First-principles data

formula & space group & method & calculated bandgap energy [eV] \\
\hline
LaUAs2 & P4/mmm & DFT-r2SCAN & 0.00 \\
InGa3TeSe3 & Cm & r2SCAN+D3(BJ) & 0.95 \\